Formula; Space group; Case; Functional; Remark; Hole effective mass (harmonic mean over directions) [m_0]
Li2CdSnS4; I-42m; -; r2SCAN; -; 0.658
cubic sodium tantalate; Pm-3m; -; BLYP; doubtful; 1.621
SrGe2Te3; Immm; -; PBEsol; doubtful; 0.129
C14H6Mn2O6; P-1; under 6 GPa pressure; r2SCAN+rVV10; doubtful; 8.286